## interstitial O near the interface of orthorhombic Hf0.5Zr0.5O2(100) on amorphous SiO2, 5.6 Å into the orthorhombic Hf0.5Zr0.5O2 from interface 2, bonded to 2 Hf + 1 O at charge 0, bonded to 2 Hf + 1 Zr at charge -2
TASK results
remark: one site in one model; shallow levels aren't counted
q_stable at E_F = E_VBM of orthorhombic Hf₀.₅Zr₀.₅O₂: 0.00 e
lowest-energy charge state with the Fermi level at the conduction-band minimum of orthorhombic Hf₀.₅Zr₀.₅O₂: -2 e

## SiH2I2 adsorbed on Si-terminated Mo3Si(110) precovered with 5.9 I per nm², 1.35 nm² cell
r2SCAN+rVV10//rev-vdW-DF2 results
remark: the same calculation in rev-vdW-DF2 missed its lab check on clean surfaces; an adsorbed state may be short-lived; it may split as it lands; it binds differently on the clean surface
change in adsorption energy relative to the clean surface (positive = weaker binding): 1.53 eV

## divanadium nitride [P-31m], vacancy-mediated migration of Y, on V's site, paired with a vacancy of V, rich limits set by the pure elements or spontaneous vacancies, ignoring other compounds
PBEsol on r2SCAN geometries results
remark: the same calculation in r2SCAN missed its lab check; diffusion in real samples may be far faster
E_a for diffusion, equilibrium c_v, V-rich: 5.22 eV
E_a for diffusion, equilibrium c_v, N-rich: 3.54 eV

## low-density non-crystalline InGaZnO₄ (mass density 5.53 g/cm³), In atom (bonded to 6 O; 3.21 Å from the defect) at an O vacancy with one H 2.2 Å away (charge -1; as H on metal; the missing O was bonded to 2 In and 1 Ga; the metals nearest to the vacant site are In at 1.4 Å, In at 1.9 Å, Ga at 2.9 Å, Zn at 3.0 Å and Ga at 3.1 Å)
r2SCAN results
remark: not checked against measurements; a learned potential made the glass; it may ionize in a larger cell; metals trap two of the electrons, and in HSE06 such forms are almost never as stable as charge +1; without the cell's charged background, about 0.2 eV higher per unit of positive charge; with the core hole its sign may differ
In 1s XPS binding energy shift (initial-state approximation) referenced to the mean of all In sites in the defect-free film: -0.17 eV
In 1s BE shift (initial state only, same atom, defective minus pristine): -0.07 eV

## titanium mononitride [Fm-3m], vanadium dopant on a Ti site
optB86b-vdW on r2SCAN geometries results
remark: not checked against measurements
heat of solution of vanadium (references: bulk V and bulk Ti): 1.49 eV

## bare m-ZrO₂(-111) surface, C atom (in C2H6ClSi; bonded to 3 H and Si; one of 2 alike) of reacted SiMe2Cl2 (split into C2H6ClSi (on O and Zr) and Cl (on Zr)), coverage 0.75 per nm²
PBEsol ΔSCF on r2SCAN+rVV10 geometries results
remark: its lab check passed, but had no case like this; other products may be lower
C 1s core-level binding energy (CLBE, from the surface's pre-adsorption vacuum level, aligned to one measured peak): 289.62 eV

## cyclopentadiene dehydrogenation (C5H6* → C5H5* + H*) on Al/Ru-terminated RuAl(110)
harmonic transition-state theory on r2SCAN+rVV10//rev-vdW-DF2 results
remark: the same calculation in rev-vdW-DF2 missed its lab check on barriers; the slab's lower magnetic state isn't used
log10(k_f/s⁻¹) at 200 °C: 10.6
log10(k_f/s⁻¹) at 300 °C: 11.0
log10(k_f/s⁻¹) at 400 °C: 11.3
log10 k_b (s⁻¹ per site, unit coverages) at 300 °C: 4.9
log10 of the reactive sticking probability at 300 °C: 0.0

## the reaction SiHC(CH3)(NCH3)2* → SiC(CH3)(NCH3)2* + H* on Ni/Si-terminated NiSi(010) (axes b < a < c)
harmonic transition-state theory on RPBE//rev-vdW-DF2 results
remark: the surface itself rearranges
log10(k_f/s⁻¹) at 200 °C: 8.5
log10(k_f/s⁻¹) at 300 °C: 9.3
log10(k_f/s⁻¹) at 400 °C: 9.9

## organosilicate glass (SiCOH) with CH2 as a quarter of its bridges (modelled as Si32C16O48H32), reaction Si-O + H2S → Si-SH + H-O of one molecule with one Si-O bond, at one 1.62 Å bond picked for a low product, with the attacked Si bonded to 4 O, and the leaving O to 2 Si at an angle of 131° to the bond
r2SCAN+rVV10 results
remark: the glass is a bond-switching model
change in zero-point energy on forming the prereaction complex from the gas-phase molecule and the empty glass: 0.05 eV
zero-point energy correction to the transition-state energy relative to the free gas and the empty glass: 0.09 eV
ZPVE contribution to the reaction energy ΔE_r (w.r.t. the gas-phase reactant and guest-free glass): 0.13 eV

## amorphous InGaZnO_x (In/Ga/Zn molar ratio 2/1/1), H atom (neighbours Zn at 1.66 Å (which has 4 O), In at 1.98 Å (5 O); nearest O at 2.42 and 2.48 Å) at an O vacancy holding one H (charge -1; as H on metal; the missing O was bonded to 1 In, 1 Ga and 1 Zn; nearest metals Ga at 1.5 Å, In at 1.8 Å, Zn at 2.1 Å, In at 3.6 Å and In at 3.6 Å)
r2SCAN results
remark: such values missed their lab check, which had only other elements; a learned potential made the glass; it may ionize in a larger cell; metals trap two of the electrons, and in HSE06 such forms are almost never as stable as charge +1
C_Q(²H): 0.044 MHz
EFG asymmetry parameter η: 0.49

## Ta2Si [I4/mcm], free-standing 1.6 nm thick (110) film, 15 atomic layers, both faces Ta-terminated and cut 0.75 Å above the next Si layer, 300 K, current along [1-1-1], by projection on atomic spheres
r2SCAN results
relative contribution of atomic layer 7 from the top (tantalum) to the ballistic conductance: 7.0 %
relative contribution of atomic layer 8 from the top (tantalum) to the ballistic conductance: 13.3 %
relative contribution of atomic layer 9 from the top (tantalum) to the ballistic conductance: 7.0 %
relative contribution of atomic layer 10 from the top (silicon) to the ballistic conductance: 0.8 %
relative contribution of atomic layer 11 from the top (tantalum) to the ballistic conductance: 5.9 %
relative contribution of atomic layer 12 from the top (tantalum) to the ballistic conductance: 11.9 %

## short-circuited W(110)/Pca2_1-Hf₀.₅Zr₀.₅O₂(001)/W(110) heterostructure, 8 cation planes thick, ordered alloy, bcc W strained to fit the film, abrupt single-domain model, polarization counted from cubic fluorite, with 1/2 F added for each outermost cation at its top interface
RPBE on r2SCAN+rVV10 geometries results
remark: not checked against measurements; such voltages were far off in lab checks, mostly with the wrong sign
built-in potential difference at zero D field (electron SBH, top minus bottom): -0.04 V

## HfO2/SiO2 on Si(001), O vacancy (charge +2; 1.1 Å into the amorphous HfO2 from the SiO2/HfO2 interface nearest the channel's upper face; nearest its centre are O at 2.0 Å, O at 2.2 Å and Hf at 2.3 Å) in a stack
PBEsol on HSE06 geometries results
remark: atoms' shifts narrowly missed their lab check; one small model of the interface; includes a wider rearrangement of the stack
defect-induced initial-state ΔE_B(O 1s) for one atom at a distance of 2.0 Å from the defect center: 0.48 eV
defect-induced initial-state ΔE_B(O 1s) for one atom at a distance of 2.2 Å from the defect center: 0.65 eV
defect-induced initial-state ΔE_B(Hf 4f) for one atom at a distance of 2.3 Å from the defect center: 0.31 eV
defect-induced initial-state ΔE_B(Hf 4f) for one atom at a distance of 2.4 Å from the defect center: 0.38 eV
defect-induced initial-state ΔE_B(Hf 4f) for one atom at a distance of 2.5 Å from the defect center: 0.48 eV
defect-induced initial-state ΔE_B(O 1s) for one atom at a distance of 2.8 Å from the defect center: 0.30 eV

## the aqueous cleavage of the Si-O bond of Si(OH)3-OH by HF2⁻, 2 further explicit waters, etchant at 1 mol/L, associative path
ωB97M-V/C-PCM//B3LYP-D4 results
remark: this method missed its lab check; the change with temperature is unreliable
log10 of the reaction rate per bond in 1/s from the Eyring equation at 80 °C with 1 M etchant: 4.9

## gas-phase dissociative ionization e⁻ + Ta(NMe2)4 → Ta(NMe2)3 + NMe2⁺ (rearranged) + 2 e⁻
ωB97M-V//ωB97X-D3(BJ) results
remark: not checked against measurements
reaction threshold energy from thermochemistry at 0 K: 9.38 eV

## HCOOH* → CHOH* + O* on Mo(110), 1.1 C6H5CH3 per nm² precoverage, 1.75 nm² cell
rev-vdW-DF2 results
remark: this method missed its lab check on clean surfaces' barriers; the clean surface's cell may differ in width
E_TS(covered) − E_TS(clean), both relative to the gas phase: 0.11 eV

## amorphous gallium zinc oxide with an atomic Ga:Zn ratio of 1:1, O atom (bonded to 2 Ga and 1 Zn; to 3 Ga without the defect; 3.35 Å from the defect) at an O vacancy holding one H (charge +1; as H on metal; the missing O was bonded to 1 Ga and 2 Zn; nearest metals Zn at 1.6 Å, Zn at 1.9 Å, Ga at 2.8 Å, Ga at 3.2 Å and Ga at 3.4 Å)
LAK on r2SCAN geometries results
remark: such values missed their lab check; a learned potential made the glass; includes a lasting rearrangement of the glass
¹⁷O quadrupolar coupling constant C_Q: 4.50 MHz

## wurtzite AlN [P63mc], Sr on Al's site, charge +1, spin 1, about Cs symmetry, nucleus: Al with 4 N at 1.87 to 1.90 Å, 4.5 Å from the atom with the most spin, mean of 2 alike
PBEsol on HSE06 geometries results
²⁷Al C_Q: -2.01 MHz
net spin within the atom's Voronoi cell: 0.006 electrons

## surface reaction RuOF₄_ads → RuOF₃_ads + F_ads on Ru(0001) with 15.7 × 10¹⁴ cm⁻² of preadsorbed Zn, 1.02 nm² cell
rev-vdW-DF2 results
remark: this method missed its lab check on clean surfaces' barriers; an adsorbed state may be short-lived; the barrier may be far too high, as the path may not begin at the reactant's lowest pose
activation energy (E_a) relative to the adsorbed reactant state: 0.44 eV

## the gas-phase dissociative electron attachment e⁻ + AlBr3(thf) → AlBr3⁻ + THF, thf: tetrahydrofuran
CCSD(T)//ωB97X-D3(BJ) results
remark: not checked against measurements
reaction threshold energy from thermochemistry at 0 K: 0.07 eV

## F-terminated monoclinic HfO₂(001) (7.6 bridging F/nm²), surface Hf atom (bonded to 4 O and 2 F, and to P of the adsorbate; 1.0 Å below the adsorbate-free surface's top heavy atom) beside intact adsorbed PH3, coverage 0.95 per nm²
r2SCAN on r2SCAN+rVV10 geometries results
remark: one of several forms of this termination; the surface is metastable, as it has a lower form
Bader effective charge of hafnium in the ground state: 2.61 e
Bader charge on core-ionised Hf, counting the hole's positive charge: 2.74 e

## amorphous InGaZnO_x (In/Ga/Zn molar ratio 1/4/1), O atom (bonded to 2 Ga and 1 Zn; 3.69 Å from the defect) at an O vacancy holding one H (charge -1; as H on metal; the missing O was bonded to 3 Ga; nearest metals Ga at 1.7 Å, Ga at 1.7 Å, Ga at 1.7 Å, Ga at 3.5 Å and Ga at 3.7 Å)
LAK on r2SCAN geometries results
remark: such values missed their lab check; a learned potential made the glass; metals trap two of the electrons, and in HSE06 such forms are almost never as stable as charge +1
¹⁷O quadrupolar coupling constant C_Q: 4.31 MHz

## 4H-SiC [P63mc], Ga on Si's site next to a vacancy of Si, on the hexagonal site of Si and the hexagonal site of Si, net spin 2 μB at charge -1 and 3 μB at charge -2
DD-r2SCAN results
remark: the same atoms are lower as another defect; the spin is unsure; may be a broken-symmetry spin state; the pair isn't bound at some charges; such values missed their lab check
vertical emission energy for radiative electron capture at charge state -1: 1.33 eV
vertical photoionization energy for electron emission from charge state -2: 1.81 eV
vertical luminescence energy for valence-band hole capture, initial defect charge -2: 1.69 eV
vertical photoionization energy for hole emission from charge state -1: 2.17 eV

## bare Ir(111) substrate, ordered monolayer of the amine C8H19N (R-NH2 → RNH2*, R = octyl)
BEEF-vdW on rev-vdW-DF2 geometries results
remark: not checked against measurements; a thicker slab probably binds a little more strongly; a small difference, which magnifies errors
energy change per molecule added on taking the packing density from 3.93 to 4.49 per nm² (negative if energy is released): -0.6 eV
energy change per molecule added on taking the packing density from 4.49 to 5.24 per nm² (negative if energy is released): -0.8 eV